Calculated properties

## AlTaO4(010) (Pbcn)/SiO2(01-11) (P3_221) heterointerface
r2SCAN+rVV10 with HSE06 band edges results
valence band step from SiO2 to AlTaO4: 0.0860 eV
conduction band step from SiO2 to AlTaO4: -2.80 eV